DFT results

Crystal & Space group & Case & Functional & Remark & Result \\
\hline
Cu$_8$Co & I4/mmm & - & HSE12s & - & D(E) averaged from about 0.2 eV below to about 0.2 eV above E$_F$ 0.228 states/eV per atom; near-E$_F$ spin polarization -4.15 %; max. atomic spin moment m$_s$ 2.018 Bohr magnetons \\
Fe2Al & - & (0001) film, about 10 Å thick ({111} on the underlying cubic axes), with Mn for the outermost Fe & HSE06 & - & D(E) averaged from about 0.2 eV below to about 0.2 eV above E$_F$ 0.310 states/eV per atom; near-E$_F$ spin polarization 2.57 %; max. atomic spin moment m$_s$ 4.051 Bohr magnetons \\
Ga$_6$Co$_5$Mn & Immm & (001) facet, thickness t = 6.0 Å & r2SCAN & doubtful & D(E) averaged from about 0.2 eV below to about 0.2 eV above E$_F$ 0.344 states/eV per atom; near-E$_F$ spin polarization -0.12 %; max. atomic spin moment m$_s$ 3.602 Bohr magnetons \\
Co$_2$Fe & P$\bar{3}$m1 & (11$\bar{2}$0) facet, thickness t = 7.9 Å & LDA & - & D(E) averaged from about 0.2 eV below to about 0.2 eV above E$_F$ 1.264 states/eV per atom; near-E$_F$ spin polarization -70.13 %; max. atomic spin moment m$_s$ 2.711 Bohr magnetons \\
KRh2P2 & I4/mmm & - & WC & - & D(E) averaged from about 0.2 eV below to about 0.2 eV above E$_F$ 0.311 states/eV per atom \\
FeCoPBr & Pmm2 & sheet, 4 layers & LDA & - & D(E) averaged from about 0.2 eV below to about 0.2 eV above E$_F$ 0.699 states/eV per atom \\
beta-uranium disilicide & P6/mmm & - & LDA & - & D(E) averaged from about 0.2 eV below to about 0.2 eV above E$_F$ 1.960 states/eV per atom; Fermi velocity averaged over the Fermi surface 1.661 10⁵ m/s; near-E$_F$ spin polarization 41.01 %; max. atomic spin moment m$_s$ 1.077 Bohr magnetons \\
Ga$_4$AgCa & C2/m & (110) facet, thickness t = 15.3 Å & r2SCAN & - & D(E) averaged from about 0.2 eV below to about 0.2 eV above E$_F$ 0.350 states/eV per atom \\